## Co1 In1 S3 Ti1 (P2₁/m)
r2SCAN+rVV10 results
remark: without LO-TO splitting
highest phonon wavenumber at q = 0 (without LO–TO splitting): 378 cm^-1

## K4ZnBi2 (C2221)
r²SCAN results
index of refraction for a-polarized light: 2.347
n (E ∥ b): 2.293
n (E ∥ c): 2.922